| Formula | Symmetry | Case | Theory | Remark | Result |
|---|---|---|---|---|---|
| cubic thoria | Fm-3m, #225 | conduction-band electrons | r2SCAN+SOC | - | Seebeck coefficient at 600 K (doping 1e+18 per cm³) -878 μV/K; Seebeck coefficient at 600 K (doping 1e+19 per cm³) -680 μV/K; Seebeck coefficient at 600 K (doping 1e+20 per cm³) -481 μV/K; Seebeck coefficient at 600 K (doping 1e+21 per cm³) -283 μV/K |
| orthorhombic tellurium dioxide | Ima2, #46 | p-type transport | r2SCAN+SOC | - | Seebeck coefficient at 600 K (doping 1e+18 per cm³) 756 μV/K; Seebeck coefficient at 600 K (doping 1e+19 per cm³) 558 μV/K; Seebeck coefficient at 600 K (doping 1e+20 per cm³) 360 μV/K; Seebeck coefficient at 600 K (doping 1e+21 per cm³) 167 μV/K |
| Pd3P2S8 | P-3m1 | electrons | HSE06+SOC | - | Seebeck coefficient at 600 K (doping 1e+18 per cm³) -700 μV/K; Seebeck coefficient at 600 K (doping 1e+19 per cm³) -502 μV/K; Seebeck coefficient at 600 K (doping 1e+20 per cm³) -305 μV/K; Seebeck coefficient at 600 K (doping 1e+21 per cm³) -125 μV/K |
| trigonal Ba<sub>3</sub>SrNb<sub>2</sub>O<sub>9</sub> | P-3m1, #164 | conduction-band electrons | r2SCAN+SOC | - | Seebeck coefficient at 600 K (doping 1e+18 per cm³) -746 μV/K; Seebeck coefficient at 600 K (doping 1e+19 per cm³) -548 μV/K; Seebeck coefficient at 600 K (doping 1e+20 per cm³) -350 μV/K; Seebeck coefficient at 600 K (doping 1e+21 per cm³) -156 μV/K |
| C6H5O3PSn | Cc | electrons | r2SCAN+SOC | - | Seebeck coefficient at 600 K (doping 1e+18 per cm³) -746 μV/K; Seebeck coefficient at 600 K (doping 1e+19 per cm³) -548 μV/K; Seebeck coefficient at 600 K (doping 1e+20 per cm³) -350 μV/K; Seebeck coefficient at 600 K (doping 1e+21 per cm³) -152 μV/K |
| Cs2KBiF6 | Fm-3m, No. 225 | positive charge carriers (holes) | HSE06+SOC | - | Seebeck coefficient at 600 K (doping 1e+18 per cm³) 776 μV/K; Seebeck coefficient at 600 K (doping 1e+19 per cm³) 578 μV/K; Seebeck coefficient at 600 K (doping 1e+20 per cm³) 379 μV/K; Seebeck coefficient at 600 K (doping 1e+21 per cm³) 178 μV/K |
| PtGeO4 | C2/m | holes | HSE06+SOC | - | Seebeck coefficient at 600 K (doping 1e+18 per cm³) 803 μV/K; Seebeck coefficient at 600 K (doping 1e+19 per cm³) 605 μV/K; Seebeck coefficient at 600 K (doping 1e+20 per cm³) 408 μV/K; Seebeck coefficient at 600 K (doping 1e+21 per cm³) 217 μV/K |
| As1 Ge2 Hg2 P3 | C2 | free holes | HSE06+SOC | - | Seebeck coefficient at 600 K (doping 1e+18 per cm³) 493 μV/K; Seebeck coefficient at 600 K (doping 1e+19 per cm³) 314 μV/K; Seebeck coefficient at 600 K (doping 1e+20 per cm³) 169 μV/K; Seebeck coefficient at 600 K (doping 1e+21 per cm³) 75 μV/K |
| monoclinic Sn<sub>2</sub>SiF<sub>8</sub> | C2/m, #12 | conduction-band electrons | r2SCAN+SOC | - | Seebeck coefficient at 600 K (doping 1e+18 per cm³) -734 μV/K; Seebeck coefficient at 600 K (doping 1e+19 per cm³) -536 μV/K; Seebeck coefficient at 600 K (doping 1e+20 per cm³) -338 μV/K; Seebeck coefficient at 600 K (doping 1e+21 per cm³) -138 μV/K |
| orthorhombic Rb<sub>2</sub>LiAlBi<sub>2</sub> | Ibam, #72 | conduction-band electrons | r2SCAN+SOC | The undoped crystal's own electrons and holes change the coefficient by 10 μV/K or more up to 10¹⁸ per cm³ at 600 K and up to 10¹⁹ at 900 K, and the second set's often at heavier doping and lower temperature too. Those values hang on the gap, and on giving electrons and holes the same relaxation time. r2SCAN usually makes a gap too narrow. HSE06 gives these bands a gap of 0.55 eV | Seebeck coefficient at 600 K (doping 1e+18 per cm³) -495 μV/K; Seebeck coefficient at 600 K (doping 1e+19 per cm³) -342 μV/K; Seebeck coefficient at 600 K (doping 1e+20 per cm³) -245 μV/K; Seebeck coefficient at 600 K (doping 1e+21 per cm³) -124 μV/K |
| augelite (Al<sub>2</sub>(PO<sub>4</sub>)(OH)<sub>3</sub>) | - | p-type transport | r2SCAN+SOC | - | Seebeck coefficient at 600 K (doping 1e+18 per cm³) 781 μV/K; Seebeck coefficient at 600 K (doping 1e+19 per cm³) 583 μV/K; Seebeck coefficient at 600 K (doping 1e+20 per cm³) 385 μV/K; Seebeck coefficient at 600 K (doping 1e+21 per cm³) 190 μV/K |
| trigonal ZnVAsO<sub>6</sub> | P-31c, #163 | conduction-band electrons | HSE06+SOC | - | Seebeck coefficient at 600 K (doping 1e+18 per cm³) -670 μV/K; Seebeck coefficient at 600 K (doping 1e+19 per cm³) -473 μV/K; Seebeck coefficient at 600 K (doping 1e+20 per cm³) -283 μV/K; Seebeck coefficient at 600 K (doping 1e+21 per cm³) -139 μV/K |
| rhombohedral Mg<sub>3</sub>In<sub>2</sub>Se<sub>6</sub> | R3, #146 | conduction-band electrons | r2SCAN+SOC | - | Seebeck coefficient at 600 K (doping 1e+18 per cm³) -385 μV/K; Seebeck coefficient at 600 K (doping 1e+19 per cm³) -198 μV/K; Seebeck coefficient at 600 K (doping 1e+20 per cm³) -66 μV/K |
| γ-dicalcium silicate | Pnma, #62 | conduction-band electrons | r2SCAN+SOC | - | Seebeck coefficient at 600 K (doping 1e+18 per cm³) -515 μV/K; Seebeck coefficient at 600 K (doping 1e+19 per cm³) -319 μV/K; Seebeck coefficient at 600 K (doping 1e+20 per cm³) -142 μV/K |
| orthorhombic ordered Mg<sub>0.5</sub>Zn<sub>0.5</sub>O | Pmc2<sub>1</sub>, #26 | conduction-band electrons | r2SCAN+SOC | - | Seebeck coefficient at 600 K (doping 1e+18 per cm³) -431 μV/K; Seebeck coefficient at 600 K (doping 1e+19 per cm³) -239 μV/K; Seebeck coefficient at 600 K (doping 1e+20 per cm³) -85 μV/K |
| n = 3 Ruddlesden-Popper Ca<sub>4</sub>Ti<sub>3</sub>O<sub>10</sub> | - | p-type transport | HSE06 | The holes are so heavy that they may hop rather than move in bands, which the calculation assumes | Seebeck coefficient at 600 K (doping 1e+18 per cm³) 839 μV/K; Seebeck coefficient at 600 K (doping 1e+19 per cm³) 640 μV/K; Seebeck coefficient at 600 K (doping 1e+20 per cm³) 442 μV/K; Seebeck coefficient at 600 K (doping 1e+21 per cm³) 243 μV/K |
| trigonal magnesium orthosilicate | P-3m1, #164 | conduction-band electrons | r2SCAN+SOC | - | Seebeck coefficient at 600 K (doping 1e+18 per cm³) -472 μV/K; Seebeck coefficient at 600 K (doping 1e+19 per cm³) -278 μV/K; Seebeck coefficient at 600 K (doping 1e+20 per cm³) -110 μV/K |
| α'-Sr2SiO4 | Pnma | holes | r2SCAN+SOC | - | Seebeck coefficient at 600 K (doping 1e+18 per cm³) 773 μV/K; Seebeck coefficient at 600 K (doping 1e+19 per cm³) 575 μV/K; Seebeck coefficient at 600 K (doping 1e+20 per cm³) 379 μV/K; Seebeck coefficient at 600 K (doping 1e+21 per cm³) 194 μV/K |
| monoclinic Sr<sub>2</sub>Sb<sub>2</sub>O<sub>2</sub>Se<sub>3</sub> | C2/m, #12 | conduction-band electrons | HSE06+SOC | - | Seebeck coefficient at 600 K (doping 1e+18 per cm³) -587 μV/K; Seebeck coefficient at 600 K (doping 1e+19 per cm³) -391 μV/K; Seebeck coefficient at 600 K (doping 1e+20 per cm³) -207 μV/K; Seebeck coefficient at 600 K (doping 1e+21 per cm³) -72 μV/K |
| cubic ordered In<sub>0.75</sub>Ga<sub>0.25</sub>P | P-43m, #215 | p-type transport | r2SCAN+SOC | - | Seebeck coefficient at 600 K (doping 1e+18 per cm³) 640 μV/K; Seebeck coefficient at 600 K (doping 1e+19 per cm³) 442 μV/K; Seebeck coefficient at 600 K (doping 1e+20 per cm³) 251 μV/K; Seebeck coefficient at 600 K (doping 1e+21 per cm³) 92 μV/K |
| BiTeO4 | Cc | holes | HSE06+SOC | - | Seebeck coefficient at 600 K (doping 1e+18 per cm³) 733 μV/K; Seebeck coefficient at 600 K (doping 1e+19 per cm³) 534 μV/K; Seebeck coefficient at 600 K (doping 1e+20 per cm³) 337 μV/K; Seebeck coefficient at 600 K (doping 1e+21 per cm³) 145 μV/K |
| ilmenite-type ZnTiO3 | R-3 | electrons | r2SCAN+SOC | - | Seebeck coefficient at 600 K (doping 1e+18 per cm³) -852 μV/K; Seebeck coefficient at 600 K (doping 1e+19 per cm³) -653 μV/K; Seebeck coefficient at 600 K (doping 1e+20 per cm³) -455 μV/K; Seebeck coefficient at 600 K (doping 1e+21 per cm³) -255 μV/K |
| orthorhombic Zn<sub>7</sub>P<sub>10</sub> | Fdd2, #43 | p-type transport | HSE06+SOC | - | Seebeck coefficient at 600 K (doping 1e+18 per cm³) 676 μV/K; Seebeck coefficient at 600 K (doping 1e+19 per cm³) 478 μV/K; Seebeck coefficient at 600 K (doping 1e+20 per cm³) 285 μV/K; Seebeck coefficient at 600 K (doping 1e+21 per cm³) 121 μV/K |
| MgHgTe2 | R3m | holes | HSE06+SOC | - | Seebeck coefficient at 600 K (doping 1e+18 per cm³) 518 μV/K; Seebeck coefficient at 600 K (doping 1e+19 per cm³) 326 μV/K; Seebeck coefficient at 600 K (doping 1e+20 per cm³) 166 μV/K; Seebeck coefficient at 600 K (doping 1e+21 per cm³) 51 μV/K |
| LaTaO4 | Cmc21 | electrons | r2SCAN+SOC | - | Seebeck coefficient at 600 K (doping 1e+18 per cm³) -700 μV/K; Seebeck coefficient at 600 K (doping 1e+19 per cm³) -502 μV/K; Seebeck coefficient at 600 K (doping 1e+20 per cm³) -310 μV/K; Seebeck coefficient at 600 K (doping 1e+21 per cm³) -143 μV/K |
| tetragonal ordered BaZr<sub>0.75</sub>Ti<sub>0.25</sub>O<sub>3</sub> | I4mm, #107 | p-type transport | r2SCAN+SOC | - | Seebeck coefficient at 600 K (doping 1e+18 per cm³) 808 μV/K; Seebeck coefficient at 600 K (doping 1e+19 per cm³) 610 μV/K; Seebeck coefficient at 600 K (doping 1e+20 per cm³) 412 μV/K; Seebeck coefficient at 600 K (doping 1e+21 per cm³) 217 μV/K |
| C6H6CdINO3 | P-1 | electrons | HSE06+SOC | The electrons are so heavy that they may hop rather than move in bands, which the calculation assumes | Seebeck coefficient at 600 K (doping 1e+18 per cm³) -725 μV/K; Seebeck coefficient at 600 K (doping 1e+19 per cm³) -527 μV/K; Seebeck coefficient at 600 K (doping 1e+20 per cm³) -328 μV/K; Seebeck coefficient at 600 K (doping 1e+21 per cm³) -123 μV/K |
| rhombohedral TlHoS<sub>2</sub> | R-3m, #166 | conduction-band electrons | HSE06 | - | Seebeck coefficient at 600 K (doping 1e+18 per cm³) -668 μV/K; Seebeck coefficient at 600 K (doping 1e+19 per cm³) -470 μV/K; Seebeck coefficient at 600 K (doping 1e+20 per cm³) -274 μV/K; Seebeck coefficient at 600 K (doping 1e+21 per cm³) -102 μV/K |
| monoclinic CaPb<sub>2</sub>UO<sub>6</sub> | P2<sub>1</sub>/c, #14 | conduction-band electrons | HSE06+SOC | The electrons are so heavy that they may hop rather than move in bands, which the calculation assumes | Seebeck coefficient at 600 K (doping 1e+18 per cm³) -805 μV/K; Seebeck coefficient at 600 K (doping 1e+19 per cm³) -606 μV/K; Seebeck coefficient at 600 K (doping 1e+20 per cm³) -408 μV/K; Seebeck coefficient at 600 K (doping 1e+21 per cm³) -208 μV/K |
| Sn3O4 | Pbam | holes | r2SCAN+SOC | The undoped crystal's own electrons and holes change the coefficient by 10 μV/K or more up to 10¹⁸ per cm³ at 900 K, and the second set's often at heavier doping and lower temperature too. Those values hang on the gap, and on giving electrons and holes the same relaxation time. r2SCAN usually makes a gap too narrow. HSE06 gives these bands a gap of 1.77 eV | Seebeck coefficient at 600 K (doping 1e+18 per cm³) 636 μV/K; Seebeck coefficient at 600 K (doping 1e+19 per cm³) 438 μV/K; Seebeck coefficient at 600 K (doping 1e+20 per cm³) 245 μV/K; Seebeck coefficient at 600 K (doping 1e+21 per cm³) 82 μV/K |
| tetragonal ordered Mg<sub>0.75</sub>Cd<sub>0.125</sub>Zn<sub>0.125</sub>O | P4/mmm, #123 | conduction-band electrons | r2SCAN+SOC | - | Seebeck coefficient at 600 K (doping 1e+18 per cm³) -445 μV/K; Seebeck coefficient at 600 K (doping 1e+19 per cm³) -252 μV/K; Seebeck coefficient at 600 K (doping 1e+20 per cm³) -92 μV/K |
| CsYCdSe3 | Cmcm | holes | HSE06+SOC | - | Seebeck coefficient at 600 K (doping 1e+18 per cm³) 603 μV/K; Seebeck coefficient at 600 K (doping 1e+19 per cm³) 406 μV/K; Seebeck coefficient at 600 K (doping 1e+20 per cm³) 220 μV/K; Seebeck coefficient at 600 K (doping 1e+21 per cm³) 71 μV/K |